Simulation summary

Cd2ClP (I-42d, #122) / r²SCAN / magnetic moment 0.00 μB/atom
Ca2MgPd13Si2 (P4/mmm) / r²SCAN / magnetic moment 0.00 μB/atom
Ta2Te (P4/nmm) / r²SCAN+rVV10 / magnetic moment 0.00 μB/atom
O6Sc2W (Pbcn, #60) / r²SCAN / magnetic moment 0.00 μB/atom
Ga2AlTe3 (C2/m) / r²SCAN+rVV10 / magnetic moment 0.00 μB/atom
LaZr35 (P-6m2, #187) / r²SCAN / magnetic moment 0.00 μB/atom
K14O24Pb17 (P1, #1) / r²SCAN / magnetic moment 0.00 μB/atom
HoInNi4 (P63mc, #186) / r²SCAN (remark: 4f moments left out) / magnetic moment 0.00 μB/atom
Cs3Ga3S4Te2 (C2/c, #15) / r²SCAN+rVV10 / magnetic moment 0.00 μB/atom
CaPt2In7 (I4/mmm) / r²SCAN / magnetic moment 0.00 μB/atom
Magnéli phase O9V5 / r²SCAN / magnetic moment 0.50 μB/atom
Ba2CrFeLa2O12Ti2 (Pm, #6) / r²SCAN (remark: the magnetic order is undecided) / magnetic moment 0.10 μB/atom
Ga6InNi8Ti (P4/mmm, #123) / r²SCAN+rVV10 / magnetic moment 0.00 μB/atom
B9Mn8Si2V (Cmcm, #63) / r²SCAN (remark: the magnetic order is undecided) / magnetic moment 0.00 μB/atom
B4SiTa4 (Immm, #71) / r²SCAN / magnetic moment 0.00 μB/atom
Al3LaO6 (C2/c, #15) / r²SCAN+rVV10 / magnetic moment 0.00 μB/atom